DFT results

[r2SCAN+rVV10] originally pristine α-quartz SiO2(0001) siloxane surface that has adsorbed 1.4 HF per square nanometer, lateral cell area of 1.44 nm² (remark: a rebuilt layer, which a real surface needn't reach): broken back-bond count per simulation cell = 2
[r2SCAN+rVV10] fluorinated HfO2(-111) (monoclinic, rearranged, with F) following O → 2 F substitution at 2.3 sites/nm², lateral cell area of 1.31 nm² (remark: a rebuilt layer, which a real surface needn't reach): broken back-bond count per simulation cell = 4